Simulation summary

α-cristobalite SiO2(101) with 4.9 single silanols per nm², N atom (in C6H16MoN3; bonded to 2 C and Mo) of the adsorbed product of the step O-Mo(NtBu)2(NMe2)* → O-Mo(NtBu)(NMe2)(NH)* + Me2C=CH2 (earlier: Mo(NtBu)2(NMe2)2 binds at O-H and loses NMe2 as HNMe2), coverage 0.61 per nm² by r2SCAN on r2SCAN+rVV10 geometries (remark: the product may have lower forms) => ground-state QTAIM charge of N -1.21 e, QTAIM charge of N in the presence of the core hole, including the hole's charge -1.16 e, core-hole-induced increase in the adsorbate's Bader electron count (overestimates CT) 0.14
beta-silicon nitride (P63/m), Ge substitutional on N, charge state +1, at the N site with 3 Si neighbors at 1.73 Å by r²SCAN => N Bader charge (one atom, 3.2 Å from the defect center) -2.33 e, q_Bader(Si) averaged over 3 atoms 3.7 Å from the defect center 3.10 e
2H-aluminum nitride, B–N complex (B_Al–N_i), charge -1, atom: N with 1 B at 1.47 Å, 1 N at 1.49 Å and 3 Al at 1.97 to 2.16 Å, part of the defect by r²SCAN => N Bader charge q (ground state) -1.57 e, Bader charge difference Δq of N (defective minus pristine crystal) 0.83 e
gaseous isocyanic acid (HNCO), N atom (bonded to H and C), isolated-molecule calculation by r2SCAN on r2SCAN+rVV10 geometries => ground-state QTAIM charge of N -1.32 e, QTAIM charge of N in the presence of the core hole, including the hole's charge -1.16 e
wurtzite gallium nitride (P63mc), P–N complex (P_N–N_i), charge +1, atom: N with 1 P at 1.74 Å and 3 Ga at 1.97 to 2.05 Å, 1.7 Å from the defect by r²SCAN => N Bader charge q (ground state) -1.77 e, Bader charge difference Δq of N (defective minus pristine crystal) -0.16 e
bare TiN(100), surface N atom (bonded to 5 Ti, and to Hf of the adsorbate; 0.3 Å above the adsorbate-free surface's top heavy atom) beside intact adsorbed HfCp(NMe2)3, coverage 0.86 per nm² by r2SCAN on r2SCAN+rVV10 geometries => ground-state QTAIM charge of N -1.87 e, QTAIM charge of N in the presence of the core hole, including the hole's charge -1.55 e
amorphous HfO2 surface with OH at an areal density of 6.7 nm⁻², N atom (bonded to N and C, and to Hf of the surface) of intact adsorbed benzotriazole, adsorbed at a surface density of 0.84 × 10¹⁴ per cm² by r2SCAN on r2SCAN+rVV10 geometries (remark: one small patch, and a learned potential made the glass) => ground-state QTAIM charge of N -0.65 e, QTAIM charge of N in the presence of the core hole, including the hole's charge -0.77 e, core-hole-induced increase in the adsorbate's Bader electron count (overestimates CT) 0.18
adsorbate-free Cu (111) facet, N atom (bonded to H, and to 3 Cu of the surface) of intact adsorbed NH, adsorbed at a surface density of 1.14 × 10¹⁴ per cm² by r2SCAN on r2SCAN+rVV10 geometries => ground-state QTAIM charge of N -1.21 e, QTAIM charge of N in the presence of the core hole, including the hole's charge -1.23 e, core-hole-induced increase in the adsorbate's Bader electron count (overestimates CT) 0.83
gaseous di-sec-butylamine (HNsBu2), N atom (bonded to H and 2 C), isolated-molecule calculation by r2SCAN on r2SCAN+rVV10 geometries => ground-state QTAIM charge of N -1.13 e, QTAIM charge of N in the presence of the core hole, including the hole's charge -1.17 e
adsorbate-free Ru (0001) facet, N atom (in C6H18HfN3; bonded to 2 C and Hf) of the adsorbed product of the step Hf(NMe2)4 → Hf(NMe2)3* + NMe2*, adsorbed at a surface density of 0.99 × 10¹⁴ per cm² by r2SCAN on r2SCAN+rVV10 geometries (remark: the product may have lower forms; the hole is probably overscreened in this small cell) => QTAIM charge of N in the presence of the core hole, including the hole's charge -1.20 e, core-hole-induced increase in the adsorbate's Bader electron count (overestimates CT) 0.73
amorphous HfO2 and amorphous SiO2 between TiN(001) electrodes with 1.7 more O per nm², added N atom (bonded to 1 Ti at 1.88 Å and 2 Hf at 2.10 to 2.12 Å; 2.1 Å into the amorphous HfO2 from the electrode's outer plane) at interstitial N (2.1 Å into the amorphous HfO2 from the electrode's outer plane) in a stack by r²SCAN (remark: one small model of the interface; includes a wider rearrangement of the stack) => ground-state QTAIM charge of N -1.62 e, change in the atom's electron count on creating its core hole, for bands within about 1 eV of the Fermi level 0.00
disilicon dinitride oxide (Cmc21), N–O complex (N_O–O_N), charge -2, atom: N with 3 Si at 1.68 to 1.79 Å, 2.3 Å from the defect by r²SCAN => N Bader charge q (ground state) -2.28 e, Bader charge difference Δq of N (defective minus pristine crystal) 0.03 e
clean (110)-oriented NiAl surface, N atom (bonded to 3 C, and to Al of the surface) of intact adsorbed NMe3, adsorbed at a surface density of 1.08 × 10¹⁴ per cm² by r2SCAN on r2SCAN+rVV10 geometries => ground-state QTAIM charge of N -1.27 e
ruthenium aluminide (Pm-3m), interstitial N atom, ground-state configuration, N adjacent to 2 Al and 4 Ru by r²SCAN => q_Bader(N) -1.69 e, volume of the N atom's Bader basin 9.3 Å^3
hydroxylated β-Ga2O3(010) at a terminal OH coverage of 5.8 nm⁻² and a bridging OH coverage of 5.8 nm⁻², N atom (in C6H18HfN3; bonded to 2 C and Hf; one of 2 alike) of the adsorbed product of the step O-H* + Hf(NMe2)4 → O-Hf(NMe2)3* + HNMe2, adsorbed at a surface density of 0.73 × 10¹⁴ per cm² by r2SCAN on r2SCAN+rVV10 geometries (remark: the product may have lower forms) => ground-state QTAIM charge of N -1.28 e, QTAIM charge of N in the presence of the core hole, including the hole's charge -1.20 e, core-hole-induced increase in the adsorbate's Bader electron count (overestimates CT) 0.17, initial-state N 1s CLS range over like atoms (max − min) 0.24 eV
clean (0001) face of Al2O3 in the alpha phase, N atom (bonded to H and 2 Si, and to Al of the surface) of intact adsorbed SiMe3(NHSiMe3), adsorbed at a surface density of 0.73 × 10¹⁴ per cm² by r2SCAN on r2SCAN+rVV10 geometries => ground-state QTAIM charge of N -2.00 e, QTAIM charge of N in the presence of the core hole, including the hole's charge -1.59 e, core-hole-induced increase in the adsorbate's Bader electron count (overestimates CT) 0.12